DFT results

Ag2 S4 Si1 Sr1 [No. 23] by MVS -> average electron effective mass 0.33 m0
Al3 Ga1 P2 Sb2 [No. 8] by LDA -> average electron effective mass 0.20 m0
Hg1 Mg2 S4 Zn1 [No. 156] by HISS -> average electron effective mass 0.23 m0
Bi1 Na7 O6 [No. 146] by TASK -> average electron effective mass 0.82 m0
S2 Se1 Y2 [No. 71] by EV93 -> average electron effective mass 0.52 m0
Cd3 Mg1 S2 Te2 [No. 156] by HSE06 -> average electron effective mass 0.16 m0
Be1 Cd1 Se4 Zn2 [No. 160] by PBEsol+U -> average electron effective mass 0.13 m0
Br1 Cl5 Ge1 Rb2 [No. 107] by r2SCAN -> average electron effective mass 0.52 m0